Simulation summary

Crystal & Symmetry & Case & Functional & Result \\
\hline
BeRbCl$_3$ & Cmc2$_1$ & - & PBEsol & lowest zone-centre optic mode frequency (negative when imaginary) 39.83 cm^-1 \\
Mg2SnSiN4 & P2221 & neutral N vacancy (next to 1 Si), 32-atom cell & r²SCAN & total magnetic moment per cell 1 μ_B; largest local magnetic moment (spin contribution) 0.102 μ_B \\